PET-OMat-S (machine-learned potential) run on Y3Ag4 [R-3, No. 148] finished: B0 = 65 GPa
MACE-MPA-0 (machine-learned potential) run on CeGdCuO4 [Cmcm] finished: B0 = 146 GPa
PET-OMAD-S (machine-learned potential) run on In4Al2Sb3As3 [Pmm2] finished: B0 = 50 GPa
GFN1-xTB (tight binding) run on SnGe [F-43m, No. 216] finished: B0 = 65 GPa
GGA-PBE run on NbTaN2 [P-3m1, No. 164] finished: B0 = 315 GPa
GGA-PBE run on GeSi8C [Imm2] finished: B0 = 96 GPa
SevenNet-l3i5 (machine-learned potential) run on L12 MnZn3 (remark: not the ground state) finished: B0 = 101 GPa
MACE-MPA-0 (machine-learned potential) run on Mg4ZnSe5 [I4/m, No. 87] finished: B0 = 63 GPa